| Compound | Space group | Case | Method | Result |
|---|---|---|---|---|
| Hf4Ni4Ga2SbAs | I-42m, #121 | - | r²SCAN with the gap of HSE06, with independent particles | film's extinction coefficient k at 365 nm 2.57; film's refractive index n at 365 nm 4.13 |
| GeSi7C8 | P-4m2 | (112) surface | r²SCAN | surface energy 3.81 J/m² |